Crystal & Space group & Theory & Result \\
\hline
pyrophyllite dehydroxylate (Al2Si4O11) & #2 & PBE & net spin moment 0.00 Bohr magnetons per atom \\
tetragonal C4 Mg1 Na2 & #137 & PBEsol & net spin moment 0.00 Bohr magnetons per atom \\
NaFe4S4 & Cmmm & r2SCAN+rVV10 & formation energy -0.62 eV/atom \\
monoclinic F7 Y1 Zr1 & #4 & r2SCAN & atomic volume 15.5 Å^3/atom \\
monoclinic Cu2 O5 Sr2 & #10 & PBEsol & atomic volume 12.1 Å^3/atom \\
orthorhombic ZrCl3 (zirconium(III) chloride) & #52 & r2SCAN+rVV10 & largest local moment 0.50 μ_B; volume magnetization μ_0M 0.12 T; energy of the lowest non-ferromagnetic order relative to the ferromagnetic state 0.0 meV per magnetic atom \\
monoclinic Lu1 O4 Ru1 & #14 & r2SCAN & density 7.99 g cm⁻³; energy relative to the most stable decomposition products 67 meV per atom; energy of cohesion 5.87 eV/atom \\
hexagonal Cu1 K1 Te1 & #194 & HSEsol & formation energy -0.74 eV/atom \\